Calculated properties

Task: estimate the r2SCAN with spin–orbit coupling result for the Nb-Rh-Ga-Bi compound Nb2Rh2GaBi [I-42d].
Answer: spin splitting ΔEVB 0.00 meV, α (VB spin splitting) 0.06 eV Å and conduction-band spin splitting Δc 0.00 meV

Q: What does r2SCAN with spin–orbit coupling give for Sr6As3N [P2_1/c]?
A: The spin splitting ΔEVB is 0.00 meV, the α (VB spin splitting) is 0.00 eV Å, the conduction-band spin splitting Δc is 0.00 meV and the spin-splitting parameter α of the conduction band is 0.00 eV Å.

Q: What does r2SCAN with spin–orbit coupling give for Cs3Sn2Br3Cl4 [Immm]?
A: The spin splitting ΔEVB is 0.00 meV, the α (VB spin splitting) is 0.00 eV Å, the conduction-band spin splitting Δc is 0.00 meV and the spin-splitting parameter α of the conduction band is 0.00 eV Å.

Task: estimate the r2SCAN with spin–orbit coupling result for alunite (KAl3S2O14H6).
Answer: spin splitting ΔEVB 0.00 meV, α (VB spin splitting) 0.00 eV Å, conduction-band spin splitting Δc 0.00 meV and spin-splitting parameter α of the conduction band 0.00 eV Å

Q: What does r2SCAN with spin–orbit coupling give for Fr2PtH4 (francium platinum hydride) [I4/mmm]?
A: The spin splitting ΔEVB is 0.00 meV, the α (VB spin splitting) is 0.00 eV Å, the conduction-band spin splitting Δc is 0.00 meV and the spin-splitting parameter α of the conduction band is 0.00 eV Å.

Q: What does r2SCAN with spin–orbit coupling give for K6SrBr8 (potassium strontium bromide) [Fm-3m]?
A: The spin splitting ΔEVB is 0.00 meV, the α (VB spin splitting) is 0.00 eV Å, the conduction-band spin splitting Δc is 0.00 meV and the spin-splitting parameter α of the conduction band is 0.00 eV Å.

Task: estimate the r2SCAN with spin–orbit coupling result for vacancy-ordered double perovskite cesium hexachlorozirconate.
Answer: spin splitting ΔEVB 0.00 meV, α (VB spin splitting) 0.00 eV Å, conduction-band spin splitting Δc 0.00 meV and spin-splitting parameter α of the conduction band 0.00 eV Å

Task: estimate the r2SCAN with spin–orbit coupling result for Hg2Rb2TeO6 [C2/m].
Answer: spin splitting ΔEVB 0.00 meV, α (VB spin splitting) 0.00 eV Å, conduction-band spin splitting Δc 0.00 meV and spin-splitting parameter α of the conduction band 0.00 eV Å

Q: What does r2SCAN with spin–orbit coupling give for trigonal magnesium arsenide?
A: The spin splitting ΔEVB is 0.00 meV, the α (VB spin splitting) is 0.00 eV Å, the conduction-band spin splitting Δc is 0.00 meV and the spin-splitting parameter α of the conduction band is 0.00 eV Å.

Q: What does r2SCAN with spin–orbit coupling give for Na3Pb2NbS6 (sodium lead niobium sulfide) [C2/m]?
A: The spin splitting ΔEVB is 0.00 meV, the α (VB spin splitting) is 0.00 eV Å, the conduction-band spin splitting Δc is 0.00 meV and the spin-splitting parameter α of the conduction band is 0.00 eV Å.

Q: What does r2SCAN with spin–orbit coupling give for YWN3 (yttrium tungsten nitride) [Cmcm]?
A: The spin splitting ΔEVB is 0.00 meV, the α (VB spin splitting) is 0.00 eV Å, the conduction-band spin splitting Δc is 0.00 meV and the spin-splitting parameter α of the conduction band is 0.00 eV Å.

Q: What does r2SCAN with spin–orbit coupling give for Ba3Se2Br2 [C2/m]?
A: The spin splitting ΔEVB is 0.00 meV, the α (VB spin splitting) is 0.00 eV Å, the conduction-band spin splitting Δc is 0.00 meV and the spin-splitting parameter α of the conduction band is 0.00 eV Å.

Q: What does r2SCAN with spin–orbit coupling give for C19H11N3 [P-1]?
A: The spin splitting ΔEVB is 0.00 meV, the α (VB spin splitting) is 0.00 eV Å, the conduction-band spin splitting Δc is 0.00 meV and the spin-splitting parameter α of the conduction band is 0.00 eV Å.

Task: estimate the r2SCAN with spin–orbit coupling result for Cs2PbF8 [C2/m].
Answer: spin splitting ΔEVB 0.00 meV, α (VB spin splitting) 0.00 eV Å, conduction-band spin splitting Δc 0.00 meV and spin-splitting parameter α of the conduction band 0.00 eV Å

Q: What does r2SCAN with spin–orbit coupling give for RbPtPaS3 [Cmcm]?
A: The spin splitting ΔEVB is 0.00 meV, the α (VB spin splitting) is 0.00 eV Å, the conduction-band spin splitting Δc is 0.00 meV and the spin-splitting parameter α of the conduction band is 0.00 eV Å.

Q: What does r2SCAN with spin–orbit coupling give for LuInI6 (lutetium indium iodide) [C2]?
A: The spin splitting ΔEVB is 5 meV, the α (VB spin splitting) is 0.15 eV Å and the conduction-band spin splitting Δc is 59 meV.

Q: What does r2SCAN with spin–orbit coupling give for C7NClF4 [Pca2_1]?
A: The spin splitting ΔEVB is 0.00 meV and the conduction-band spin splitting Δc is 0.00 meV.

Task: estimate the r2SCAN with spin–orbit coupling result for Y2Ag2Te3Se [Cm].
Answer: spin splitting ΔEVB 0.00 meV, α (VB spin splitting) 0.18 eV Å, conduction-band spin splitting Δc 0.00 meV and spin-splitting parameter α of the conduction band 0.10 eV Å

Q: What does r2SCAN with spin–orbit coupling give for C12H6O4S4 [P2_1/c]?
A: The spin splitting ΔEVB is 0.00 meV, the α (VB spin splitting) is 0.00 eV Å, the conduction-band spin splitting Δc is 0.00 meV and the spin-splitting parameter α of the conduction band is 0.00 eV Å.

Q: What does r2SCAN with spin–orbit coupling give for NaAgBrCl [P-6m2]?
A: The spin splitting ΔEVB is 73 meV and the conduction-band spin splitting Δc is 0.00 meV.

Task: estimate the r2SCAN with spin–orbit coupling result for K2IrAgH6 [P-3m1].
Answer: spin splitting ΔEVB 0.00 meV, α (VB spin splitting) 0.00 eV Å, conduction-band spin splitting Δc 0.00 meV and spin-splitting parameter α of the conduction band 0.00 eV Å

Q: What does r2SCAN with spin–orbit coupling give for Ca2PbAlF9 (calcium lead aluminum fluoride) [P-1]?
A: The spin splitting ΔEVB is 0.00 meV, the α (VB spin splitting) is 0.00 eV Å, the conduction-band spin splitting Δc is 0.00 meV and the spin-splitting parameter α of the conduction band is 0.00 eV Å.

Task: estimate the r2SCAN with spin–orbit coupling result for C7H8N2 [I-4].
Answer: spin splitting ΔEVB 0.00 meV and conduction-band spin splitting Δc 0.00 meV

Task: estimate the r2SCAN with spin–orbit coupling result for Sr2Zn2As3 (strontium zinc arsenide) [C2/m].
Answer: spin splitting ΔEVB 0.00 meV, α (VB spin splitting) 0.00 eV Å, conduction-band spin splitting Δc 0.00 meV and spin-splitting parameter α of the conduction band 0.00 eV Å

Q: What does r2SCAN with spin–orbit coupling give for FrAcSe2 [R-3m]?
A: The spin splitting ΔEVB is 0.00 meV, the α (VB spin splitting) is 0.00 eV Å, the conduction-band spin splitting Δc is 0.00 meV and the spin-splitting parameter α of the conduction band is 0.00 eV Å.

Q: What does r2SCAN with spin–orbit coupling give for Na7PaO6 (sodium protactinium oxide) [R3]?
A: The spin splitting ΔEVB is 7 meV, the α (VB spin splitting) is 0.09 eV Å and the conduction-band spin splitting Δc is 0.00 meV.

Task: estimate the r2SCAN with spin–orbit coupling result for SrSnS2 (strontium tin sulfide) [Pmn2_1].
Answer: spin splitting ΔEVB 2 meV and conduction-band spin splitting Δc 59 meV

Task: estimate the r2SCAN with spin–orbit coupling result for TlI-type tin(II) sulfide.
Answer: spin splitting ΔEVB 0.00 meV, α (VB spin splitting) 0.00 eV Å, conduction-band spin splitting Δc 0.00 meV and spin-splitting parameter α of the conduction band 0.00 eV Å

Q: What does r2SCAN with spin–orbit coupling give for BaScTe3 (barium scandium telluride) [C2/m]?
A: The spin splitting ΔEVB is 0.00 meV, the α (VB spin splitting) is 0.00 eV Å, the conduction-band spin splitting Δc is 0.00 meV and the spin-splitting parameter α of the conduction band is 0.00 eV Å.

Q: What does r2SCAN with spin–orbit coupling give for Cs2HgSn3S8 [P212121]?
A: The spin splitting ΔEVB is 0.00 meV and the conduction-band spin splitting Δc is 0.00 meV.

Task: estimate the r2SCAN with spin–orbit coupling result for cubic barium chloride [Fm-3m].
Answer: spin splitting ΔEVB 0.00 meV, α (VB spin splitting) 0.00 eV Å, conduction-band spin splitting Δc 0.00 meV and spin-splitting parameter α of the conduction band 0.00 eV Å

Task: estimate the r2SCAN with spin–orbit coupling result for antimony(III) sulfate [R-3].
Answer: spin splitting ΔEVB 0.00 meV, α (VB spin splitting) 0.00 eV Å, conduction-band spin splitting Δc 0.00 meV and spin-splitting parameter α of the conduction band 0.00 eV Å